Calculated properties

| formula | space group | system | theory | remark | result |
|---|---|---|---|---|---|
| tetragonal ZnBeGe2N4 | I-4 | Gd dopant on a Zn site, in equilibrium with the phases into which the crystal would decompose | r²SCAN with HSE06 band edges | - | defect formation energy ΔHD,q (q = +1, EF = EV) 0.83 eV; defect formation energy ΔHD,q (q = 0, EF = EV) 4.62 eV |
| BaSbO(BO3) | Pnma | Ba on Sb's site, in the growth that favours it most | r²SCAN with HSE06 band edges | - | defect formation energy ΔHD,q (q = 0, EF = EV) 2.64 eV; defect formation energy ΔHD,q (q = -1, EF = EV) 3.84 eV |
| K-phase YSiO2N | C2/c | S dopant on a N site, site 8f at 0.1 0.34 0.12, in the growth that favours it most | r²SCAN with HSE06 band edges | further charges may be stable; By its imaginary polar vibration the perfect crystal would distort at 0 K, and these numbers are for the undistorted form | defect formation energy ΔHD,q (q = +1, EF = EV) -0.24 eV |
| Ruddlesden-Popper Sr2HfO4 | - | Al dopant on a Hf site, in the growth that favours it most | r²SCAN with HSE06 band edges | further charges may be stable; The perfect crystal gains by a distortion that a defect or a carrier set off in another calculation, so it is probably unstable at 0 K, and these numbers are for the undistorted form | defect formation energy ΔHD,q (q = 0, EF = EV) 0.76 eV; defect formation energy ΔHD,q (q = -1, EF = EV) 1.96 eV |
| wadsleyite (magnesium orthosilicate) | Imma | Si-on-Mg antisite, site 8g at 0.25 0.63 0.25, in the growth that favours it most | r²SCAN with HSE06 band edges | further charges may be stable | defect formation energy ΔHD,q (q = +2, EF = EV) -5.50 eV; defect formation energy ΔHD,q (q = +1, EF = EV) -0.63 eV; defect formation energy ΔHD,q (q = 0, EF = EV) 4.04 eV |
| 2H-barium nickelate | P63/mmc | La dopant on a Ba site, in the growth that favours it most | r²SCAN with HSE06 band edges | further charges may be stable | defect formation energy ΔHD,q (q = +1, EF = EV) -1.34 eV |
| monoclinic Sb2F7 | P21/m | S dopant on a F site, site 2e at 0.34 0.25 0.62, in the growth that favours it most | r²SCAN+rVV10 with HSE06 band edges | further charges may be stable | defect formation energy ΔHD,q (q = +2, EF = EV) -0.84 eV; defect formation energy ΔHD,q (q = +1, EF = EV) 0.63 eV |
| orthorhombic BaGeOF4 | Pbcm | Sb dopant on a Ge site, in the growth that favours it most | r²SCAN with HSE06 band edges | - | defect formation energy ΔHD,q (q = 0, EF = EV) 1.53 eV |
| pucherite (bismuth vanadate) | - | Si dopant on a vanadium site, in the growth that favours it most | r²SCAN with HSE06 band edges | - | defect formation energy ΔHD,q (q = +2, EF = EV) 0.77 eV; defect formation energy ΔHD,q (q = -1, EF = EV) 2.55 eV |
| hexagonal BaSnSi3O9 | P-6c2 | Sn-on-Ba antisite, in the growth that favours it most | r²SCAN with HSE06 band edges | further charges may be stable | defect formation energy ΔHD,q (q = 0, EF = EV) 1.07 eV |
| YVO4 | I41/amd | Mn on Y's site, in the growth that favours it most | r²SCAN with HSE06 band edges | further charges may be stable | defect formation energy ΔHD,q (q = +3, EF = EV) -0.85 eV; defect formation energy ΔHD,q (q = 0, EF = EV) 1.64 eV |
| La3Ga5SnO14 | P321 | Al on Sn's site, in the growth that favours it most | r²SCAN with HSE06 band edges | further charges may be stable; By its imaginary polar vibration the perfect crystal would distort at 0 K, and these numbers are for the undistorted form | defect formation energy ΔHD,q (q = 0, EF = EV) 1.79 eV |
| monoclinic V2WO8 | Cm | Nb dopant on a W site, in the growth that favours it most | r²SCAN with HSE06 band edges | - | defect formation energy ΔHD,q (q = -1, EF = EV) 2.74 eV |
| La4N2Se3 | C2/c | Br on Se's site, site 8f at 0.12 0.13 0.54, in the growth that favours it most | r²SCAN+rVV10 with HSE06 band edges | further charges may be stable | defect formation energy ΔHD,q (q = 0, EF = EV) 0.23 eV |